Simulation summary

- CdSnAs2 in P-4m2, -1.2% biaxial strain in the (001) plane: r2SCAN lattice strain perpendicular to the (001) planes 1.317 %
- LiYS2 in I41/amd, +0.8% (001) biaxial strain: r2SCAN lattice strain perpendicular to the (001) planes -0.625 %
- chalcopyrite ZnSiP2 in I-42d, +0.5% (001) biaxial strain: r2SCAN lattice strain perpendicular to the (001) planes -0.454 %
- RbIn4I5 in I4/m, +2.25% biaxial strain in the (001) plane: HSE06 lattice strain perpendicular to the (001) planes -0.527 %